| Crystal | Space group | System | Functional | Remark | Result |
|---|---|---|---|---|---|
| Co substituting for Al at the coincidence interface of Al3Sc(111) with O-terminated α-quartz SiO2(0001) | - | substituting for Al 2.3 Å from the interface plane, one solute atom per 0.87 nm², matched at 3:4 surface cells, rotated by 30°, SiO2 strained by 1.7% and 1.7% | r2SCAN meta-GGA | not checked against measurements; an idealized interface, with no sites tried inside the SiO2; the partner has distorted; a lower structure may exist | ΔE_seg from a substitutional site in bulk Al3Sc (negative = attractive) 0.11 eV |
| reaction Ni(acac)2* → Ni(acac)* + acac* on Si-terminated NiSi2(111) | - | acac: acetylacetonate | rev-vdW-DF2 | this method missed its lab check; no saddle, and the path may rise further | ΔE_max of the proposed path vs. adsorbed reactant 0.15 eV; apparent activation energy along the proposed path, relative to the reactant in the gas phase -1.64 eV |
| LiAu3Sn4 | P63mc | r2SCAN structure | r²SCAN+SOC | - | ρ₀λ product along a (constant mean free path approximation) 16.6 ×10⁻¹⁶ Ω m²; (ρ₀λ)_c, constant mean free path 41.2 ×10⁻¹⁶ Ω m²; constant-mean-free-path ρλ (harmonic mean over the three principal axes) 20.7 ×10⁻¹⁶ Ω m² |
| gaseous Cu(NMe2)⁺ | - | cation of: (dimethylamido)copper | ωB97M-V//ωB97X-D3(BJ) | a structure keeps a stray imaginary mode | GS spin multiplicity 2 |